intermetallic Pd<sub>6</sub>Ga<sub>2</sub>Al in P4<sub>2</sub>/mnm / r²SCAN / absorption of a small sphere in water (400 to 700 nm) 24 μm²/μm³ / absorption of a small sphere in water (700 to 1350 nm) 4.5 μm²/μm³
RbCr(CO3)2 in R-3 / r2SCAN+U / quadrupole coupling size (Cr) 1.58 MHz / highest NQR line (Cr) 0.791 MHz / field gradient Vzz (C) 3.00 ×10²¹ V/m² / field gradient's asymmetry (C) 0.00 / field gradient Vzz (O) 12.7 ×10²¹ V/m² / field gradient's asymmetry (O) 0.96
intermetallic Cu<sub>2</sub>Ag<sub>5</sub>Zn<sub>4</sub> in C2/m / r²SCAN / resistivity times mean free path along worst axis 10.8 ×10⁻¹⁶ Ω m²
intermetallic Sc<sub>3</sub>PdAl<sub>2</sub> in P4/mmm / r²SCAN / computed band gap 0.00 eV